{"compound": "a-GaZnO (Ga:Zn = 1:1)", "system": "O atom (bonded to 2 Ga and 1 Zn; 3.02 Å from the defect) at an O vacancy holding two H (charge +2; as one H on metal and a hydroxyl; the missing O was bonded to 2 Ga and 1 Zn; nearest metals Ga at 1.8 Å, Zn at 2.2 Å, Ga at 2.9 Å, Zn at 3.1 Å and Ga at 3.2 Å)", "method": "r²SCAN", "remark": "such values missed their lab check; a learned potential made the glass", "NQCC C_Q for ¹⁷O [MHz]": 5.98, "asymmetry parameter η of the electric field gradient tensor": 0.12}
{"compound": "a-InGaO (In:Ga = 1:2)", "system": "metal with a share of the trapped electrons at interstitial H (charge -1; with two electrons trapped on metals)", "method": "HSE06 ΔSCF on r2SCAN geometries", "remark": "not checked against measurements; a learned potential made the glass; without the cell's charged background, about 0.2 eV higher per unit of positive charge; some sites may ionize in a larger cell; some sites aren't minima in HSE06; most sites include a lasting rearrangement of the glass; most sites are probably less stable than at charge +1", "average In 3d binding energy shift for 40 sites occupied by In, with respect to the In average in the defect-free film [eV]": -0.46, "In 3d BE shift vs. the defect-free film's In mean (lowest of 40 In sites) [eV]": -1.07, "E_b(In 3d, highest of 40 In sites) − E_b(In 3d, defect-free film mean) [eV]": 0.29, "ΔE_B(In 3d) relative to the In average in the defect-free film (mean of the 6 sites coordinated to 3 O) [eV]": -0.32, "ΔE_B(In 3d) relative to the In average in the defect-free film (mean of the 22 sites coordinated to 4 O) [eV]": -0.47, "ΔE_B(In 3d) relative to the In average in the defect-free film (mean of the 10 sites coordinated to 5 O) [eV]": -0.52}